Calculated properties

Mg3Cd5Te8 in Pm, neutral Mg vacancy (site 3 of 3), 32-atom cell / rev-vdW-DF2 (remark: doubtful: the moment doesn't fit the electron count, so bands are partly filled on this k-mesh) / net spin magnetic moment per cell: 1.786 μ_B / maximum local spin moment: 0.276 μ_B